rev-vdW-DF2 gives COH* dissociation to CO* + H* on Ni-terminated δ-Ni₂Si(100) (cell axes ordered b < a < c) a O-H distance in the transition state (breaking bond) of 1.18 Å, a magnitude of the transition state's imaginary frequency (rigid slab) of 1154 cm-1, a net Bader charge on the adsorbate in the transition state of -0.29 e and a zero-point correction to the forward barrier of -0.19 eV.